Computed values

optB88-vdW gives In5GaAs6 (space group P31m, no. 157) (remark: doubtful: it includes the strain energy of another functional's geometry) an energy of mixing from InAs and GaAs in the P63mc structure of 4.821 meV/atom.

optB88-vdW predicts that InGa5As6 (space group P31m) (remark: doubtful: it includes the strain energy of another functional's geometry) has an energy of mixing from InAs and GaAs in the P63mc structure of 6.183 meV/atom.